First-principles data

According to HSE06 hybrid DFT, Si_i in diamond cubic silicon (space group Fd-3m, cubic) (charge +1, spin 1/2, about C3v symmetry, nucleus: Si with 6 Si at 2.41 to 2.53 Å, part of the defect and with the most spin) (remark: this charge is never the stable one) has a net spin on the atom (in its Voronoi cell) of 0.248 electrons, a net s spin on the atom (in its PAW sphere) of 0.011 electrons, a net p spin on the atom (in its PAW sphere) of 0.087 electrons and a net d spin on the atom (in its PAW sphere) of 0.006 electrons.